Calculations on Heusler AlTiCu<sub>2</sub> with DFT-r2SCAN yield a net spin moment of 0.0 Bohr magnetons per atom.

With r2SCAN+U, we obtain for monoclinic MnCa<sub>2</sub>GeO<sub>6</sub> [P2<sub>1</sub>/c] a site magnetic moment (max.) of 2.61 Bohr magnetons, a J<sub>s</sub> of 0.34 T and an energy gain of the FM state over the most stable alternative spin configuration of 2 meV per magnetic atom.

With a study of an altermagnet's splitting in HSE06 (with r2SCAN+U's k-mesh correction), we obtain for tetragonal spinel Mn<sub>2</sub>CaO<sub>4</sub> an average altermagnetic spin splitting (HSE06) of 0.134 eV.

With DFT-r2SCAN, we obtain for orthorhombic Cu<sub>2</sub>RbI<sub>3</sub> [Cmcm] a volume per atom of 35 A^3/atom.

With r2SCAN+rVV10, we obtain for hexagonal Mo<sub>6</sub>Rb<sub>2</sub>Se<sub>3</sub>S<sub>3</sub> [P-6] a net spin moment of 0.0 Bohr magnetons per atom.

Calculations on orthorhombic Ni<sub>4</sub>Lu<sub>5</sub>Ca<sub>3</sub>Ge<sub>12</sub> [Pmmm] with DFT-r2SCAN yield a theoretical VBM–CBM gap of 0.0 eV.

Calculations on Na2ZrAs2 [I41/acd] (no spin) with r2SCAN+rVV10 yield a volume per atom of 27 A^3/atom.

With DFT-HSE06, we obtain for trigonal Ta<sub>2</sub>Ba<sub>4</sub>O<sub>9</sub> [P-3m1] a theoretical VBM–CBM gap of 5.0 eV.

Calculations on monoclinic V<sub>4</sub>C<sub>2</sub>N [C2/m] (no spin) with DFT-r2SCAN yield a D<sub>calc</sub> of 5.85 g/cc, a cohesive energy per atom of 6.34 eV per atom and a Fermi-level density of states of 0.486 per eV per atom.

Calculations on rhombohedral AuSiP [R3m] with r2SCAN+rVV10 yield a net spin moment of 0.0 Bohr magnetons per atom.

Calculations on rhombohedral Ra<sub>2</sub>Cs<sub>2</sub>SbBr<sub>3</sub> [R-3m] with the RPA on the volume (on PBEsol's orbitals) yield a RPA atomic volume of 46.06 A^3/atom.

Calculations on rhombohedral MoVFeO<sub>7</sub> [R-3] with r2SCAN+U yield a D<sub>calc</sub> of 2.99 g/cc and an E<sub>hull</sub> (compound itself excluded from the hull) of 22 meV atom⁻¹.

With DFT-HSE06, we obtain for orthorhombic Pt<sub>2</sub>CoNiO<sub>6</sub> [Cmmm] a formation energy of -0.9 eV per atom.

Calculations on monoclinic Ir<sub>2</sub>LiO<sub>6</sub> [C2/c] with DFT-r2SCAN yield a net spin moment of 0.1 Bohr magnetons per atom.

With DFT-r2SCAN, we obtain for tetragonal Zn<sub>4</sub>Pt<sub>2</sub>MgNa [P4/mmm] a G of 26 GPa and an elastic modulus (E) of 72 GPa.

Calculations on orthorhombic PdNa<sub>2</sub>Te<sub>2</sub> [Immm] with DFT-r2SCAN yield a formation energy of -0.8 eV per atom.

With r2SCAN+U, we obtain for orthorhombic Ti<sub>2</sub>GdLiO<sub>6</sub> [Pmn2<sub>1</sub>] a formation energy of -3.3 eV per atom.

With DFT-r2SCAN, we obtain for NiMnS2 [P3m1] a net spin moment of 0.8 Bohr magnetons per atom.

Calculations on tetragonal uranium nitride bromide [I4/mmm] with r2SCAN+rVV10 yield a theoretical VBM–CBM gap of 0.0 eV.

With r2SCAN+U+rVV10, we obtain for monoclinic VNbTl<sub>2</sub>Br<sub>6</sub> [P2<sub>1</sub>/m] a theoretical minimum vertical gap between the valence and conduction bands of 1.44 eV.

Calculations on cubic Co<sub>3</sub>Lu<sub>4</sub> [I-43d] with DFT-r2SCAN yield a D<sub>calc</sub> of 10.95 g/cc, an E<sub>hull</sub> (compound itself excluded from the hull) of 238 meV atom⁻¹, a cohesive energy per atom of 4.44 eV per atom and a Fermi-level density of states of 0.67 per eV per atom.

With DFT-PBE, we obtain for TlOF [Fddd] a D<sub>calc</sub> of 9.22 g/cc, an E<sub>hull</sub> (compound itself excluded from the hull) of 28 meV atom⁻¹, a cohesive energy per atom of 3.25 eV per atom and a Fermi-level density of states of 0.02 per eV per atom. In the lab, TlOF (cubic, I213) shows a density of 9.9 g/cm³.

Calculations on orthorhombic Tl<sub>3</sub>CsF<sub>4</sub> [Cmm2] with DFT-r2SCAN yield a theoretical minimum vertical gap between the valence and conduction bands of 3.81 eV.

Calculations on monoclinic Tl<sub>4</sub>Sm<sub>3</sub>Li<sub>9</sub> [C2] with DFT-PBEsol yield a D<sub>calc</sub> of 6.64 g/cc and a Fermi-level density of states of 0.45 per eV per atom.